crystal & case & functional & remark & binary-collision lower limit on the He ion energy needed for the threshold recoil [eV] & binary-collision lower limit on the Ne ion energy needed for the threshold recoil [eV] & binary-collision lower limit on the Ar ion energy needed for the threshold recoil [eV] & binary-collision lower limit on the Kr ion energy needed for the threshold recoil [eV] & binary-collision lower limit on the Xe ion energy needed for the threshold recoil [eV] & minimum incident electron energy to transfer the threshold recoil energy [keV] \\
\hline
Si(111) with an on-top H monolayer (one per top Si) plus an additional 3.5 HCl per nm² & recoil ejection of H from the surface, H bonded to 1 surface Si atom and 0.20 Å lower than the highest atom, initial velocity along the outward normal, 1.15 nm² supercell, T = 0 K & r2SCAN molecular dynamics & this method missed its lab check on differences between elements' cohesive energies; from the kinematics of one elastic head-on hit from behind, so not a sputtering threshold & 6.59 & 23.4 & 44.1 & 90.2 & 140 & 1.95 \\